Computed values

r²SCAN+rVV10 predicts that the reaction O-H* + WF6 → O-WF5* + HF (first ligand exchange) on dried amorphous SiO2, with strained, exposed Si and 1.4 free OH per nm² (1.45 nm² cell) (remark: one patch of a glass that a learned potential made; charges from the smooth valence density) has a Bader charge of the reacting O atom at the transition state of -1.37 e, a Bader charge of the reacting H atom at the transition state of 0.72 e, a Bader charge of the reacting W atom at the transition state of 3.38 e and a Bader charge of the reacting F atom at the transition state of -0.71 e.